DFT results

Ba(110) on RuSi(110) (caesium chloride structure) by r2SCAN+rVV10 -> work of separation 1.91 J/m², work of adhesion (at most twice the metal's surface energy) 0.80 J/m², contact angle 0 degrees, spacing 2.69 Å
YSb (100)/Sr$_3$P$_2$O$_8$ (01$\bar{1}$2) interface by r2SCAN+rVV10 with HSE06 band edges (remark: this method failed a lab check: a barrier's change between two metals on one substrate) -> electron barrier 2.72 eV, hole barrier 4.82 eV